DFT results

trigonal Ta2N [P-31m, trigonal], Zn impurity, chemical potentials bounded by the elemental phases or spontaneous vacancy formation, competing compounds not considered by PBEsol on r2SCAN geometries (remark: the same calculation in r2SCAN missed its lab check) → activation energy for Ta-vacancy-mediated diffusion at equilibrium under Ta-rich conditions, referenced to the most stable site 6.18 eV, equilibrium activation energy Q for diffusion via Ta vacancies in the N-rich limit, measured from its lowest-energy site 4.60 eV
hexagonal TaN [P-62m, hexagonal], Ni impurity, chemical potentials bounded by the elemental phases or spontaneous vacancy formation, competing compounds not considered by r2SCAN (remark: this method missed its lab check; may not be converged with the cell's size; this route is in doubt) → activation energy for Ta-vacancy-mediated diffusion at equilibrium under Ta-rich conditions, referenced to the most stable site 6.42 eV, equilibrium activation energy Q for diffusion via Ta vacancies in the N-rich limit, measured from its lowest-energy site 3.72 eV